Computed values

hybrid DFT (HSE06) run on InGaZnO4 in P2/m, interstitial F next to interstitial F, Ga and Zn ordered in rows, charge -1, spin 1/2, about Cs symmetry, nucleus: In with 6 O at 2.15 to 2.24 Å, 4.58 Å from the atom with the most spin, mean of 2 alike (remark: this charge is never the stable one; the isotropic part lacks core polarization) finished: principal ¹¹⁵In hyperfine value (smallest in size) = -8.01 MHz, principal ¹¹⁵In hyperfine value (middle in size) = -13.2 MHz, principal ¹¹⁵In hyperfine value (largest in size) = -13.4 MHz